{"formula": "α-Ga2O3", "sg": "R-3c", "case": "(0001) surface, 6.7 Å film", "xc": "rev-vdW-DF2", "calculated band gap Eg [eV]": 3.11, "measured": "bulk Ga2O3 (α, corundum, R-3c): band gap = 5.1 eV"}